First-principles data

tetragonal lithium orthoantimonate [I4/mmm, tetragonal] by r2SCAN → harmonic average of the effective mass of holes over crystal directions 1.242 m_0
tetragonal ordered ZnS0.5Se0.25Te0.25 [I-42m, tetragonal] by r2SCAN → harmonic average of the effective mass of holes over crystal directions 0.320 m_0
trigonal Sn2SiSSe5 [P3m1, trigonal] by rev-vdW-DF2 (remark: doubtful: the gap is so narrow that the bands may be inverted) → harmonic average of the effective mass of holes over crystal directions 0.943 m_0
triclinic C10H24Cu2N4O8 [P-1, triclinic], at 0.5 gigapascals by rev-vdW-DF2+U (remark: not the ground state; doubtful) → harmonic average of the effective mass of holes over crystal directions 2.810 m_0
beta-vanadium pentoxide, under biaxial strain of -1% in the (001) plane by r2SCAN+D3(BJ) (remark: doubtful) → harmonic average of the effective mass of holes over crystal directions 2.555 m_0
monoclinic Rb2TeBr2Cl2I2 [C2/m, monoclinic], uniaxial strain ε = -3% along [010] by r2SCAN → harmonic average of the effective mass of holes over crystal directions 1.153 m_0, strain energy 1.256 meV atom⁻¹, axial stress under uniaxial loading (tensile positive) -0.325 GPa
tetragonal magnesium metaborate [I4/m, tetragonal] by HSE06 (remark: doubtful) → harmonic average of the effective mass of holes over crystal directions 3.657 m_0
ordered W0.5Mo0.5O3, free-standing 2D crystal by r2SCAN → harmonic average of the effective mass of holes over crystal directions 1.169 m_0
orthorhombic CN [Pnnm, orthorhombic], at 4 gigapascals by PBEsol → harmonic average of the effective mass of holes over crystal directions 0.648 m_0
monoclinic BiAsTe3 [P21/m, monoclinic] by PBEsol → harmonic average of the effective mass of holes over crystal directions 0.476 m_0
tetragonal TiPb2O4 [I4/mmm, tetragonal] by AM05 → harmonic average of the effective mass of holes over crystal directions 0.408 m_0
Mg3Y2O6 [R3m] by r2SCAN (remark: doubtful) → harmonic average of the effective mass of holes over crystal directions 4.130 m_0